First-principles data

SrTl3 (Pm-3m), (111) surface, 8.4 Å film / optB88-vdW / theoretical band gap 0.00 eV
HfSnS₂Te₂ (P2/m), isolated sheet, 1L / r²SCAN+D3(BJ) / theoretical band gap 0.00 eV
Sc6MnAs2 (P-62m) / r²SCAN+rVV10 / theoretical band gap 0.00 eV
RuNiCuAl₂(110) (I4mm), 8.4 Å slab / GGA-PBEsol / theoretical band gap 0.00 eV
CaCu₂As₂(100) (P4/nmm), 4.1 Å slab / HSE06 hybrid DFT / theoretical band gap 0.00 eV
Mg2Cd3S3Se2 (R3m), (11-20) surface, 8.3 Å film / HSE06 hybrid DFT / theoretical band gap 2.77 eV
Be2Sn2P3Sb (P1) / HSE06 hybrid DFT / theoretical band gap 0.97 eV
KAuCl₂(100) (C2/m), 16.3 Å slab / HSE06 hybrid DFT / theoretical band gap 5.02 eV
Sr₂AuCu(010) (P2₁/m), 8.9 Å slab / HSE06 hybrid DFT / theoretical band gap 0.00 eV
BaAu₂Sn₂(100) (P4/nmm), 7.1 Å slab / GGA-PBEsol / theoretical band gap 0.00 eV
ScHfAg₄(101) (P4/mmm), 13.0 Å slab / GGA-PBEsol / theoretical band gap 0.00 eV
LaAgZn₂(110) (Fm3̄m), 7.2 Å slab / HISS / theoretical band gap 0.00 eV
WRh3 (P63/mmc), (10-11) surface, 9.6 Å film / HSE06 hybrid DFT / theoretical band gap 0.00 eV
In₅S₇ (C2/m) / rev-vdW-DF2 / theoretical band gap 0.00 eV
CsAuSe₃(001) (C2/c), 7.1 Å slab / HSE06 hybrid DFT / theoretical band gap 2.38 eV
Ga₅As₂Sb₃(100) (I4̄m2), 8.4 Å slab / HSE06 hybrid DFT / theoretical band gap 1.08 eV
Fe₅Co₃Pt₂(110) (P4/mmm), 7.7 Å slab / HSE06 hybrid DFT / theoretical band gap 0.00 eV
Al₂B₃As₃Sb₂(010) (Imm2), 7.5 Å slab / HSE06 hybrid DFT / theoretical band gap 0.00 eV
ScRhPtIn (I-4m2), (100) surface, 10.7 Å film / HSE12s / theoretical band gap 0.00 eV
Cd₆Zn₆S₉TeSe₂ (P31m) / HSE06@PBE / theoretical band gap 1.90 eV
Ca₂BiAs(110) (P4/mmm), 12.5 Å slab / r2SCAN meta-GGA / theoretical band gap 0.00 eV
Sr₂Ag₂Ge (C2/c) / LDA (VWN) / theoretical band gap 0.00 eV
calcium hafnium oxide (R3̄) / r2SCAN meta-GGA / theoretical band gap 5.65 eV
LaZnGe₂ (Cmcm) / HSE12s / theoretical band gap 0.00 eV
MgZrRh(001) (Pnma), 16.3 Å slab / HSE06 hybrid DFT / theoretical band gap 0.00 eV
TaIrCo(101̄0) (P6₃/mmc), 3.7 Å slab / HSE06 hybrid DFT / theoretical band gap 0.00 eV
CaInClBr₂(110) (Cmcm), 12.2 Å slab / SOGGA / theoretical band gap 2.92 eV
lithium sulphide(112̄0) (P6₃/mmc), 3.9 Å slab / HSE06@PBE / theoretical band gap 3.88 eV
AgTl₂CrCl₆(010) (C2/m), 10.3 Å slab / HISS / theoretical band gap 3.59 eV
Pb₃SnO₆(112̄0) (R3̄), 11.9 Å slab / HSE06 hybrid DFT / theoretical band gap 1.93 eV
Li₂RaGeSe₄ (I4̄2m) / LAK / theoretical band gap 2.18 eV
Ni2AgIn2, (0001) film, about 10 Å thick (on the ordered crystal's own axes) / HSE06 hybrid DFT / theoretical band gap 0.00 eV